## NbNi2Al (P4/mmm, #123), point defect Au_{Ni}, Au doping level: 5%
DFT-PBEsol results
N(E) within ~0.4 eV of EF: 0.694 states/eV per atom

## FeNi9Zn2 (P4/mmm, #123)
DFT-PBEsol results
N(E) within ~0.4 eV of EF: 1.046 states/eV per atom
spin polarisation in the vicinity of the Fermi level: -34.45 %
largest single-site spin moment (m_max): 2.681 Bohr magnetons

## Ti6CoS2 (P31m), neutral Co-on-Ti antisite (11-fold site), 27-atom cell
DFT-r2SCAN results
N(E) within ~0.4 eV of EF: 0.748 states/eV per atom

## Mg2Y(001) surface (I4_1/amd, #141), 6.9 Å thick film
DFT (LDA) results
N(E) within ~0.2 eV of EF: 1.002 states/eV per atom

## CaLaRh4In2 (P-6m2)
DFT-r2SCAN results
N(E) within ~0.4 eV of EF: 0.639 states/eV per atom

## In3Au2Sb3P2 (C2/m, #12)
PBEsol+D3(BJ) results
remark: doubtful: it includes the strain energy of another functional's geometry
alloy formation enthalpy from the C2/m parent compounds In3Au2Sb5 and In3Au2P5: -10.69 meV/atom

## Ni3AgCu4 (Pmm2, #25)
DFT-HSE06 results
calculated band gap Eg: 0.00 eV

## Pd8AuIn2 (C2/m), (001) surface, 12.1 Å film
HISS results
remark: doubtful: it includes the strain energy of another functional's geometry
γ_surf: 1.44 J/m²

## CdBr2 (P6_3mc, #186), nanosheet, 2L
mTASK results
electron band mass: 0.50 m0

## Y4AgAl3(110) surface (P4/mmm, #123), 12.6 Å thick film
DFT-HSE06 results
N(E) within ~0.2 eV of EF: 0.500 states/eV per atom

## Y2NbVSe8 (I-4, #82)
PET-OMAD-S (machine-learned potential) results
remark: doubtful: the cell and its end members may not have kept one structure
alloy formation enthalpy from the I41/a parent compounds YVSe4 and YNbSe4: 2.819 meV/atom

## MoGaO3(010) surface (C2/c, #15), 9.1 Å thick film
PET-OMat-S (machine-learned potential) results
remark: not the ground state; doubtful: the cell's symmetry or starting geometry may have kept it from a lower structure
γ_surf: 1.41 J/m²

## Ti2Cu3Al(010) surface (Cmmm, #65), 6.3 Å thick film
DFT-r2SCAN results
calculated band gap Eg: 0.00 eV

## Sc2NiAl4Si2, (001) film, about 9 Å thick (on the ordered crystal's own axes), with Hf for the outermost Sc
DFT (LDA) results
work function: 3.83 eV

## ordered In0.4Ga0.6P0.4Sb0.6(010) surface (Cm, #8), 4.2 Å thick film
r2SCAN+D3(BJ)-ATM results
conduction band minimum below the vacuum level: 3.61 eV

## Sr4PdAu3 (Pmm2)
DFT-r2SCAN results
calculated band gap Eg: 0.00 eV

## SnSiGe2 (C222)
DFT-r2SCAN results
lattice parameter a: 5.845 Å
cell length b: 17.38 Å
unit-cell parameter c: 5.828 Å

## Pd6AuSn12 (R-3), neutral Au interstitial, 38-atom cell
r2SCAN-L results
remark: doubtful
N(E) within ~0.4 eV of EF: 0.445 states/eV per atom

## SrNiSn3 (I4mm, #107), point defect K_{Sr}, 1 out of 5
DFT-PBEsol results
N(E) within ~0.4 eV of EF: 0.368 states/eV per atom

## Sc6PtS2 (P-62m, #189)
DFT-PBEsol results
calculated band gap Eg: 0.00 eV

## Sn2Se3Te (Pm), neutral Se-on-Te antisite, 24-atom cell, from the pure elements
optB88-vdW results
remark: doubtful: it includes the strain energy of another functional's geometry
formation energy: -0.62 eV

## SrPbSe2 (P4/mmm, #123)
DFT (LDA) results
calculated max. energy gap near EF: 0.809 eV
calculated energy of the lowest unoccupied state relative to the highest occupied state: 0.809 eV

## K2Te5 (C2/m, #12), neutral point defect Va_{K}, 28-atom supercell, K-rich conditions
PET-OMat-S (machine-learned potential) results
formation energy: 2.22 eV

## Rh2Pt3 (I4/mmm, #139)
MS-PBEl results
N(E) within ~0.4 eV of EF: 1.513 states/eV per atom